Calculated properties

Crystal	Space group	Case	experimental value	Theory	Remark	IP [eV]
PbAt2	#166	2D form, layer number N = 1	-	LDA	-	6.10
AgLaSrSTe2(0 1 0) surface	#63	thickness t = 7.2 Å	-	WC	-	4.00
ordered MoSe1.75S0.25	#160	2D form, layer number N = 1	-	HSE06+D3	doubtful	5.72
GaInPSb(0 1 0) surface	#8	thickness t = 10.6 Å	-	PBEsol+D3	-	4.80
Ag4SiSe4(0 1 0) surface	#8	thickness t = 17.6 Å	-	HISS	-	6.27
zinc selenide (ZnSe)	#59	(0 1 0) surface, thickness t = 12.3 Å	ZnSe (F-43m): ionisation energy 6.82 eV (vacuum-cleaved surface)	WC	-	5.60
IrPTe(0 0 1) surface	#61	thickness t = 6.1 Å	-	rev-vdW-DF2	-	5.24
orthorhombic InAgSe2(1 0 0) surface	-	thickness t = 3.7 Å	-	r2SCAN	-	5.88
AsSe2	#12	2D form, 2-layer-thick film	-	HSE06+D3	doubtful	5.17
hafnium platinum selenide (HfPt3Se8)	#12	2D form, layer number N = 1	-	r2SCAN+D3(BJ)	-	5.57
Rb3AuSn4	Pmmn	(100) surface, 10.6 Å film	-	PBEsol	-	3.02
cobalt iodide (CoI3)	#148	2D form, 3-layer-thick film	-	r2SCAN+rVV10	-	5.73
ZnCd5S2Se4(10-10) surface	#157	thickness t = 6.3 Å	-	r2SCAN	-	6.04
orthorhombic YLaO3(0 0 1) surface	-	thickness t = 11.7 Å	-	HSE06	-	5.65
GaBiTeO6(11-20) surface	#149	thickness t = 10.4 Å	-	WC	-	6.95
γ-MnO2(0 0 1) surface	#12	thickness t = 19.6 Å	-	PBEsol	not the ground state	6.68